According to r2SCAN+U, Fe2O3 (space group Cm) has a largest site-resolved magnetic moment of 3.91 μB, a magnetization of 0.00 T and an energy advantage of parallel spin alignment over the best alternative arrangement of -236 meV per magnetic atom. In the lab, Fe2O3 (α, corundum, R-3c) shows an ordered moment of 5 μB (for Fe). In the lab, Fe2O3 (γ (maghemite)) shows a saturation magnetisation of 0.503 T (bulk).